gas-phase reaction SeBr2 → SeBr + Br
functional: a collision-limit estimate on r2SCAN-D4//PBE0-D3(BJ)
remark: not checked against measurements
log10 of an upper bound on the high-pressure rate constant in s⁻¹ (200 °C): -6.4
log10 of an upper bound on the high-pressure rate constant in s⁻¹ (300 °C): -2.5
log10 of an upper bound on the high-pressure rate constant in s⁻¹ (400 °C): 0.2

hexagonal elemental ruthenium [P6$_{3}$/mmc, hexagonal], Y solute atom at an Ru lattice site, coherent TB on (10$\bar{1}$2),
functional: DFT-r2SCAN
Bader charge of Y (on the tighter site in the fault plane): 1.38 e
distance from Y to its nearest atom (on the tighter site in the fault plane): 2.624 Å
Bader charge of Y (far from the fault): 1.47 e
distance from Y to its nearest atom (far from the fault): 2.745 Å
relaxation volume (far from the fault): 9.7 Å³

a-Ga$_{2}$O$_{3}$, Ga atom (bonded to 5 O; 3.76 Å from the defect) at an O vacancy holding one H (charge -1; as H on metal; the missing O was bonded to 3 Ga; nearest metals Ga at 1.7 Å, Ga at 1.9 Å, Ga at 2.3 Å, Ga at 3.4 Å and Ga at 3.6 Å)
functional: HSE06 on r2SCAN geometries
remark: such values missed their lab check; a learned potential made the glass; metals trap two of the electrons, and in HSE06 such forms are almost never as stable as charge +1
quadrupole coupling C_Q of ⁷¹Ga: 20.4 MHz

gaseous [AlMe2Cl]2, name: chlorodimethylaluminium dimer
functional: ωB97X-D3(BJ)
Al-Al distance: 3.207 Å
shortest Al-C distance: 1.939 Å
shortest Al-Cl distance: 2.302 Å

hydroxylated monoclinic HfO2(-111), with 2.3 terminal OH and 2.3 bridging OH per nm², loss peak (mostly the O-H stretch of hydrogen-bonded OH bonded to two Hf) in the infrared difference spectrum (after less before, reacting groups only, field normal to the surface, 20 cm-1 line width) of the step O-H* + ZnEt2 → O-ZnEt* + C2H6, 1.3 nm² cell
functional: r2SCAN+rVV10
remark: not checked against measurements; the product may have lower forms
infrared intensity lost (per cell, as that of one line of the same height): 38 km/mol

the aqueous reaction H2O2 + SiH(SiH3)2(OSiH3) → H2O + SiH(SiH3)(OSiH3)2, undissociated molecules at 1 mol/L in pure water, no explicit solvent
functional: r2SCAN-D4/SMD//B3LYP-D4
remark: checked against only a few measurements
Gibbs energy of reaction at 25 °C: -515.2 kJ/mol

P-4m2 phase of Si$_{3}$Ge in which nitrogen substitutes for 12.5% of the germanium atoms (1.5×10²¹ dopants per cm³), ordered alloy, periodic array of neutral dopants, at the undoped r2SCAN lattice, site symmetry m, no spin-orbit coupling
functional: DFT-r2SCAN
remark: not checked against measurements; another form is close in energy, and other methods may prefer it; the conduction band edge is ill-defined
shift on doping of the lowest level into which the conduction band edge splits (majority spin): -1.119 eV
spectral weight of the lowest level into which the conduction band edge splits (majority spin): 19 %
shift on doping of the second-lowest level into which the conduction band edge splits (majority spin): -0.498 eV
spectral weight of the second-lowest level into which the conduction band edge splits (majority spin): 9 %
shift on doping of the third-lowest level into which the conduction band edge splits (majority spin): 0.123 eV
spectral weight of the third-lowest level into which the conduction band edge splits (majority spin): 46 %

amorphous oxide with a metal composition of In:Ga:Zn = 1:3:6, Ga atom (bonded to 5 O at 1.89 to 2.05 Å), quenched, defect-free, sample ID 1
functional: LAK on r2SCAN geometries
remark: such values missed their lab check; a learned potential made the glass
quadrupole coupling C_Q of ⁷¹Ga: 8.7 MHz

unsupported 12-cation-layer (101) slab cleaved from ferroelectric o-ZrO$_{2}$ (Pca21), polar along c, both faces bare and identified by their as-cleaved polarity
functional: PBEsol on r2SCAN+rVV10 geometries
remark: not checked against measurements; the film left that phase as it relaxed, and what it became depends on the search
excess energy per surface area (mean of both faces, relative to the crystal): 1.732 J/m²
energy relative to the bulk monoclinic (P21/c) phase: 386.4 meV per cation
vacuum level at the polarization's positive face minus that at its negative face: 0.01 eV

clean Ge(001)-2×1, band of the Si-Si stretch of SiH3 bonded to Si (one mode per cell) at the reacting site after the step Si2H6(g) → Si2H5* + H* (at neighbouring atoms of two dimers in one row (bare Ge and bare Ge)), 2.6 nm² cell
functional: r2SCAN+rVV10
remark: the product may have lower forms
harmonic wavenumber: 434 cm-1

Rh-site vacancy at the Si-terminated surface of the MnP-type RhSi(001) slab, most stable bulk-truncated termination
functional: r2SCAN + transition-state theory with r2SCAN vibrations
remark: this method missed its lab check on pure metals' adatoms; a lower path may exist; may depend on the cell's size; this ideal face wouldn't be stable in equilibrium
log10 of the defect's own diffusion coefficient in cm²/s at 300 °C (across [010]): -11.8

bare W(110), ordered monolayer of the thiol C8H18S (R-SH → RS* + ½ H2, R = octyl), 3.54 molecules per nm², 1 per cell
functional: optB88-vdW on rev-vdW-DF2 geometries
remark: this kind of calculation missed its lab check; such changes were mostly too negative; noisy by about 0.05 eV
change in work function on coating: -2.09 eV

non-crystalline SiCN hydrogenated to 21 at.% H (cell formula Si$_{46}$N$_{32}$C$_{26}$H$_{28}$), reaction Si-C + HF → Si-F + H-C of one molecule with one Si-C bond, at one 1.88 Å bond picked as typical, with the attacked Si bonded to 4 C, and the leaving C to 1 H and 3 Si at angles of 92°, 113° and 137° to the bond, with the molecule beside it, before it reacts
functional: r2SCAN+rVV10
remark: the glass is a bond-switching model
distance from the attacked Si to the leaving C: 1.91 Å
distance from the attacked Si to the molecule's F: 3.35 Å
distance from the molecule's F to the transferred H: 0.95 Å
distance from the leaving C to the transferred H: 1.91 Å

gaseous FeCpH, name: (cyclopentadienyl)hydridoiron
functional: ωB97M-V without VV10//ωB97X-D3(BJ)
dipole moment: 1.65 D

coincidence interface of Mo(110) with Ti-terminated TiN(111), coincidence-site match of 14:13 surface cells, θ = 0.8°, TiN strain 0.2%, -2.7%
functional: DFT-PBEsol
remark: not checked against measurements; an idealized interface
work of cleaving inside the Mo, leaving its interfacial layer attached: 6.28 J/m²

amorphous oxide with a metal composition of In:Ga:Zn = 5:1:3, O atom (bonded to 1 In, 1 Ga and 2 Zn at 1.86 to 2.35 Å) (the higher in coupling of 2 such), quenched, defect-free, sample ID 1
functional: HSE06 on r2SCAN geometries
remark: such values missed their lab check; a learned potential made the glass
quadrupole coupling C_Q of ¹⁷O: 2.05 MHz